Simulation summary

r2SCAN+rVV10 run on NbSiTa₂ in Ama2, ε_biax = +0.5% in the (010) plane finished: DOS within ~0.2 eV of EF = 1.022 states/eV per atom, ΔE vs. the undeformed cell = 0.692 meV/atom, average in-plane stress (tensile positive) = 1.523 GPa